r2SCAN on r2SCAN+rVV10 geometries gives an O atom (bonded to C and Hf, and to Hf of the surface; one of 2 alike) of intact adsorbed Hf(OtBu)4 on hydroxylated monoclinic HfO2(-111), with 2.3 terminal OH and 2.3 bridging OH per nm² (coverage 0.57 per nm²) a ground-state Bader charge of O of -1.23 e, a net Bader charge of the core-ionized oxygen atom, core-hole charge included of -0.74 e, a screening electrons gained by the adsorbate with the core hole (Bader count, which overstates charge transfer) of 0.19 and a range of initial-state O 1s core-level shifts among like atoms (max − min) of 0.06 eV.
r2SCAN on r2SCAN+rVV10 geometries gives a surface O atom (bonded to 3 Ti, and to Ta of the adsorbate; 0.5 Å below the adsorbate-free surface's top heavy atom) beside the adsorbed product of the step Ta(NMe2)5 → Ta(NMe2)4* + NMe2* on bare anatase TiO2(101) (coverage 0.86 per nm²) (remark: the product may have lower forms) a ground-state Bader charge of O of -1.25 e and a net Bader charge of the core-ionized oxygen atom, core-hole charge included of -0.80 e.
r²SCAN gives F on O's site next to Y on Al's site in alpha-Al2O3 in R-3c (charge +1) a QTAIM charge of a single O atom 3.1 Å away from the defect centre of -1.59 e, an average Bader charge of 2 O atoms 3.3 Å from the defect center of -1.67 e, a QTAIM charge of a single O atom 3.5 Å away from the defect centre of -1.68 e, an average Bader charge of 2 O atoms 3.6 Å from the defect center of -1.67 e, a QTAIM charge of a single O atom 3.8 Å away from the defect centre of -1.67 e and an average Bader charge of 2 O atoms 4.0 Å from the defect center of -1.67 e.
r2SCAN on r2SCAN+rVV10 geometries gives a surface O atom (bonded to 3 La, and to Si of the adsorbate; 0.2 Å below the adsorbate-free surface's top heavy atom) beside the adsorbed product of the step O-H* + Si2Cl6 → O-Si(SiCl3)Cl2* + HCl (SiCl3 = trichlorosilyl) on hydroxylated (0001) slab of hexagonal La$_2$O$_3$ (OH coverage: 10.0 nm⁻²) (coverage 0.83 per nm²) (remark: one of several forms of this termination; the surface is metastable, as it has a lower form; the product may have lower forms) a ground-state Bader charge of O of -1.54 e.